Calculated properties

## MoNi6Rh2 (space group Immm)
DFT-PBE results
calculated density: 9.96 g/cc
ΔE vs. competing phases: 39 meV per atom
cohesion energy: 5.20 eV atom⁻¹
electronic density of states at the Fermi level N(E_F): 1.45 per eV per atom

## SnIr2SrSi (space group P4/nmm, no. 129)
DFT-r2SCAN results
G: 51 GPa
Young's modulus E: 136 GPa

## Ba4NBr4F (space group I222)
DFT-r2SCAN results
computed band gap volume deformation potential: 3.87 eV
bandgap shift per unit pressure: -152.8 meV per GPa
computed dE_g^dir/d ln V: 3.49 eV

## Sn3Zr5C (space group P63/mcm, no. 193)
DFT-PBEsol results
calculated density: 7.74 g/cc
electronic density of states at the Fermi level N(E_F): 0.71 per eV per atom

## Li7Ni (space group Fm-3m)
DFT-r2SCAN results
net magnetic moment μ: 0.00 Bohr magnetons per atom

## PdBaS6 (space group P42/m, no. 84)
DFT-HSE06 results
computed band gap: 1.56 eV

## LaMnO3 (space group P21/c)
r²SCAN+U fit to orders, mean field results
MFA Curie temperature from a fit to different magnetic orderings: 858 K

## KCd3InO5 (space group R3m)
DFT-r2SCAN results
incompressibility: 109 GPa

## AgCrZrS4 (space group Imma)
DFT-r2SCAN results
ΔE_f: -1.19 eV atom⁻¹

## VFeF6 (space group R-3, no. 148)
DFT-r2SCAN results
ΔE_f: -2.96 eV atom⁻¹

## MoWNaO6 (space group F-43m, no. 216)
DFT-PBE results
G: 116 GPa
Young's modulus E: 294 GPa

## Zr4NaS8 (space group P-3m1, no. 164), NM calculation
DFT-PBE results
computed band gap: 0.00 eV